| Crystal | Space group | System | Functional | Remark | Result |
|---|---|---|---|---|---|
| Ti2Si3C5 | I-4m2 | Hf substituting for Ti, 1 in 10 | hybrid DFT (HSE06) | doubtful: the cell isn't fully relaxed | computed widest gap in the density of states around EF 1.015 eV; computed E_gap (HOMO-LUMO) 1.015 eV |
| Pb2Bi2Se5 | P-3m1 | Cu substituting for Pb, 1 in 8 | hybrid DFT (HSE06) | doubtful: the k-mesh, or the interpolation on it, may be too coarse | computed widest gap in the density of states around EF 0.948 eV |
| trigonal Cd6S2SeTe3 | P3m1 | neutral Se on the Te site (site 1 of 3), 36-atom cell | DD-RSH-CAM | - | computed widest gap in the density of states around EF 1.236 eV; computed E_gap (HOMO-LUMO) 1.236 eV |
| orthorhombic ordered K2CuAs0.5Sb0.5 | Amm2 | Te on the As site, 1 in 4 | hybrid DFT (HSE06) | - | computed widest gap in the density of states around EF 1.388 eV; computed E_gap (HOMO-LUMO) 0.000 eV |